rev-vdW-DF2 predicts that the band of the C-N stretch of N bonded to C and Mo (mixed with the skeletal bend at C bonded to three C and N; Mo-N stretch of N bonded to C and Mo; one mode per cell) at the reacting site after the step O-H* + Mo(NtBu)2(NMe2)2 → O-Mo(NtBu)2(NMe2)* + HNMe2 on hydroxylated α-cristobalite SiO$_2$(101) (single silanols, 4.9 OH/nm²) (1.6 nm² surface cell) (remark: not checked against measurements; the product may have lower forms) has an infrared band strength per cell for out-of-plane polarisation of 4.0 km/mol.
DFT-PBEsol gives the band of the bend of OH bonded to two Al and Hf (the higher in wavenumber of 2 such; 2 modes per cell) at the reacting site before the step O-HfCl3* + H2O → O-HfCl2(OH)* + HCl (earlier: HfCl4 binds at O-H and loses Cl as HCl) on hydroxylated α-Al2O3(0001), with 15.3 bridging OH per nm² (1.4 nm² cell) (remark: not checked against measurements) an infrared band strength per cell for out-of-plane polarisation of 72 km/mol.
DFT-PBEsol predicts that the band of the bend of GeH bonded to three Ge (2 modes per cell) at the reacting site before the step O-H* + MoO2Cl2 → O-MoO2Cl* + HCl on fully passivated Ge(100)-2×1 with one OH on each dimer atom along one side of the row and one H on each along the other (1.3 nm² surface cell) (remark: not checked against measurements; rough, from few k-points) has an I$_{IR}$ per cell (in-plane, x + y) of 1100 km/mol.
rev-vdW-DF2 predicts that the band of the O-H stretch of weakly hydrogen-bonded OH bonded to Al (the lower in wavenumber of 2 such; 5 modes per cell) on AlN(0001) with a full mixed monolayer on the first-layer Al atoms (75% OH, 25% H$_2$O) (1.0 nm² surface cell) (remark: not checked against measurements; the slab has an unscreened polarization field) has an infrared band strength per cell for out-of-plane polarisation of 31 km/mol.
DFT-PBEsol gives the band of the symmetric C-H stretch of CH3 bonded to N (2 modes per cell) at the reacting site after the step SiMe3(NMe2) → SiMe3* + NMe2* on clean Si(100)-p(2×2) with buckled dimers (1.2 nm² surface cell) (remark: not checked against measurements; the product may have lower forms) an infrared band strength per cell for out-of-plane polarisation of 19 km/mol.
DFT-PBEsol gives the band of the Hf-F stretch of F bonded to Hf (mixed with the antisymmetric Hf-O stretch of O bonded to three Hf; one mode per cell) on a-HfO$_2$ (6.7 F/nm²) (1.2 nm² surface cell) (remark: not checked against measurements; one small patch, and a learned potential made the glass; rough, from few k-points) an I$_{IR}$ per cell (in-plane, x + y) of 63 km/mol.
DFT-PBEsol gives the band of the N-H stretch of weakly hydrogen-bonded NH bonded to two Si (one mode per cell) at the reacting site before the step N-H* + Hf(NMe2)4 → N-Hf(NMe2)3* + HNMe2 on β-phase Si$_3$N$_4$ (0001) surface with areal densities of 6.0 NH$_2$/nm² and 6.0 NH/nm² (1.5 nm² surface cell) (remark: not checked against measurements) an infrared band strength per cell for out-of-plane polarisation of 19 km/mol.